Calculated properties

When Ba₄BiAsO₈ (space group No. 65) (uniaxially strained by +0.75% along [100]) is calculated with GGA-PBEsol, the strain energy Es is 0.348 meV per atom and the uniaxial stress (+ tensile, − compressive) is 0.904 GPa.

When iridium dinitride (space group No. 14) (uniaxially strained by +1.2% along [010]) is calculated with GGA-PBEsol, the strain energy Es is 3.333 meV per atom and the uniaxial stress (+ tensile, − compressive) is 9.702 GPa.

We ran LDA on Hf2GeN4 (space group I-42d) (+2.4% uniaxial strain along [001], other dimensions held) and found that its strain energy Es is 6.243 meV per atom and its uniaxial stress (+ tensile, − compressive) is 6.797 GPa.

When Ge₃Ga₃Sb₃SeS₂ (space group No. 157) (uniaxially strained by -2% along [11-20]) is calculated with rVV10, the strain energy Es is 2.159 meV per atom and the uniaxial stress (+ tensile, − compressive) is -1.276 GPa.

When ordered Cd₀.₅Zn₀.₅S (space group No. 115) (+1.6% [001] uniaxial strain, lateral dimensions fixed) is calculated with MS1, the strain energy Es is 1.678 meV per atom and the uniaxial stress (+ tensile, − compressive) is 1.636 GPa.

We ran r²SCAN on ScIn₂N₃ (space group No. 164) (under biaxial strain of -2.25% in the (0001) plane) and found that its strain energy Es is 18.60 meV per atom and its mean in-plane normal stress in the tension-positive convention is -10.82 GPa.

When Bi₂OS₂ (space group No. 72) (sheared by +1.5% between the [100] and [001] axes) is calculated with LDA, the strain energy Es is 0.256 meV per atom and the tangential stress is 0.255 GPa.

When Al4P3As (space group Amm2) (-3% biaxial strain in the (010) plane) is calculated with PET-OMat-S (machine-learned potential), the strain energy Es is 20.00 meV per atom and the mean in-plane normal stress in the tension-positive convention is -5.024 GPa.